Q: What does LC-ωPBE-D3(BJ)/SMD//B3LYP-D4 give for the aqueous reaction NH2OH + Si(OH)2(SiH3)2 → Si(OH)2(ONH2)(SiH3) + SiH4 (undissociated molecules at 1 mol/L in pure water, no explicit solvent) (remark: checked against only a few measurements)?
A: The free-energy change ΔG from reactants to products at 25 °C is -100.3 kJ mol⁻¹.

Q: What does HSE06 on r2SCAN geometries give for an O atom (bonded to 1 Ga and 2 Zn; 2.69 Å from the defect) at interstitial H (charge -1; as a hydroxyl; nearest metals Zn at 2.6 Å, Zn at 2.7 Å, In at 2.7 Å, In at 2.9 Å and Zn at 3.4 Å) in amorphous InGaZnO$_4$ (remark: such values missed their lab check; a learned potential made the glass; it may ionize in a larger cell; metals trap two of the electrons, and in HSE06 such forms are almost never as stable as charge +1)?
A: The ¹⁷O quadrupolar coupling constant C_Q is 4.00 MHz.